Within DFT (r2SCAN), YInAs$_2$O$_8$ [I$\bar{4}$m2] is found to have a band-gap shift per unit pressure of 49.7 meV/GPa, a calculated dE_g/d ln V of -6.77 eV, a calculated logarithmic volume derivative of the minimum direct bandgap of -6.54 eV and a bulk modulus of elasticity of 136 GPa.
Zn$_8$Au$_2$Rh [C2/m] was studied in DFT (r2SCAN), where its bulk modulus B equals 100 GPa.
Na$_2$Sb$_5$O$_3$S$_2$C$_2$N$_2$F$_9$ [P$\bar{1}$] was studied in r2SCAN+rVV10, where its E$_{form}$ equals -1.69 eV per atom.
Fe$_2$K$_2$Rb$_4$O$_5$ [C2/m] was studied in hybrid DFT (HSE06), where its calculated E$_g$ (direct) equals 2.82 eV.